Computed values

Ba₂PtSi (R3m, #160) by AM05 => average volume per atom 35.9 A^3/atom
B₇N₅P₂ (I4̄m2, #119) by GFN1-xTB (tight binding) => average volume per atom 7.5 A^3/atom